Calculated properties

mBEEF run on orthorhombic NbCoP(010) surface in #62, 7.1 Å thick (remark: doubtful: it includes the strain energy of another functional's geometry) finished: surface energy σ = 2.54 J m-2
r2SCAN+D3(BJ) run on triclinic LiCdBO3 (lithium cadmium borate) in #2, (110) facet, 4.4 Å thick (remark: doubtful: it includes the strain energy of another functional's geometry) finished: surface energy σ = 1.00 J m-2
r²SCAN run on Zr2GaC MAX phase(10-10) surface, 14.3 Å thick (remark: doubtful: it includes the strain energy of another functional's geometry) finished: surface energy σ = 2.33 J m-2
PBEsol run on monoclinic Ru5Rh(010) surface in #8, 4.0 Å thick finished: surface energy σ = 3.50 J m-2